Computed values

With EAM (force field), we obtain for TiTa2Mo in F-43m, cubic a Hill shear modulus of 72.00 GPa, an E_VRH of 191.2 GPa, a relative energy E_rel (reference: Immm structure) of 12.01 meV atom⁻¹, a polycrystalline Poisson's ratio ν (Hill average) of 0.328, a speed of sound (longitudinal, polycrystalline) of 4.782 km/s and a polycrystalline shear wave velocity of 2.422 km/s.
Calculations on PbMgSeTe in P2/m with DFT-r2SCAN yield a volume per atom of 27.9 Å³/atom.
Calculations on Sc6Mn3AlGa2C3 in C2/m, monoclinic (-0.8% [100] uniaxial strain) with DFT-r2SCAN yield an average DOS within approximately ±0.4 eV of the Fermi level of 0.365 states/eV per atom, an E_strain of 0.625 meV atom⁻¹ and a uniaxial stress (+ tensile, − compressive) of -1.637 GPa.
Calculations on Hf7Mo in P4/mmm, tetragonal with DFT-PBEsol yield a heat of formation of 0.11 eV atom⁻¹.
Calculations on Mg2Zn3S5 in Imm2, orthorhombic (+0.5% [010] uniaxial strain) with DFT-r2SCAN yield a volume per atom of 20.8 Å³/atom.
Calculations on Hf5Tl2N3 in R-3m, rhombohedral with DFT-PBEsol yield a heat of formation of -1.25 eV atom⁻¹.
Calculations on CoCu in Pm-3m with PBEsol+DMFT yield a maximum long-time d-shell magnetic moment in the paramagnetic phase of 1.126 μ_B, a largest instantaneous d-shell magnetic moment of 1.666 μ_B and a quasiparticle mass enhancement 1/Z of 3.018.
With DFT-PBEsol, we obtain for Hf2Rh6C in Fm-3m, cubic a bulk modulus K of 259 GPa.
With DFT-r2SCAN, we obtain for Ti3VO8 in Immm a heat of formation of -3.13 eV atom⁻¹.
With DFT-r2SCAN, we obtain for Cd2HgTe3 in I4/mmm, tetragonal an average DOS within approximately ±0.2 eV of the Fermi level of 0.446 states/eV per atom.
With DFT-r2SCAN, we obtain for Ta2MoFe in Fm-3m, cubic a heat of formation of -0.07 eV atom⁻¹.
Calculations on Mn2Fe3Pt5 in P4/mmm, tetragonal with MACE-MPA-0 (machine-learned potential) (remark: not the ground state) yield a single-crystal elastic constant C44 of 112.0 GPa, a polycrystalline Poisson's ratio ν (Hill average) of 0.317, a speed of sound (longitudinal, polycrystalline) of 4.633 km/s, a polycrystalline shear wave velocity of 2.400 km/s and a ΘD (elastic) of 328.9 K.
With DFT-PBEsol, we obtain for Ni2SSe2 in R-3m, rhombohedral (at a pressure of 1.5 GPa) an average DOS within approximately ±0.2 eV of the Fermi level of 0.605 states/eV per atom.
With TASK, we obtain for Ba2SbSnAs in P21/m, monoclinic a theoretical lowest direct band-gap energy E_dir of 0.914 eV.
Calculations on CdHgZn2Te4 in Pm with DFT-HSE06 yield an average electron effective mass of 0.09 m_e.
With DFT-r2SCAN, we obtain for AuCuBr6 in P-3, trigonal an average DOS within approximately ±0.4 eV of the Fermi level of 0.819 states/eV per atom and a relative energy E_rel (reference: R-3 ordering) of 20.81 meV atom⁻¹.
With DFT-r2SCAN, we obtain for a two-dimensional crystal of SnO2 an average electron effective mass of 0.35 m_e.
With DFT-r2SCAN, we obtain for SrLa2Cu3Ag3 in P-62m, hexagonal (-0.8% [11-20] uniaxial strain) a unit-cell edge length a of 7.864 Å, a c-axis lattice parameter of 3.936 Å, a mass density of 6.975 g/cm³, an average distance from each atom to its closest neighbor of 2.802 Å, a min. La–1NN distance of 3.228 Å and a maximum first-shell bond length around lanthanum of 3.288 Å.
Calculations on beta-Ta2N ((0001) biaxial strain, ε = -1.5%) with DFT-PBEsol (remark: doubtful) yield an E_strain of 8.754 meV atom⁻¹.
With DFT-PBEsol, we obtain for ErHf2Ga4 in I4/mmm, tetragonal (remark: doubtful) an average DOS within approximately ±0.2 eV of the Fermi level of 1.586 states/eV per atom and a spin polarisation near the Fermi level of -52.88 %.
Calculations on SrAsH in R3m (-0.75% biaxial strain in the (0001) plane) with B1WC yield a theoretical bandgap of 1.37 eV.
With DFT-PBEsol, we obtain for CrNb4 in C2/m an average DOS within approximately ±0.2 eV of the Fermi level of 1.208 states/eV per atom.
With optB88-vdW, we obtain for Cs2RbRhO6 in Fm-3m, cubic ((001) biaxial strain, ε = +2%) (remark: doubtful: the average over energy may be far from the value at the Fermi level itself, and can even change the other way) an average DOS within approximately ±0.2 eV of the Fermi level of 1.571 states/eV per atom.
Calculations on Hf2AlO5 in Cmcm with MACE-MPA-0 (machine-learned potential) yield a volume per atom of 12.6 Å³/atom.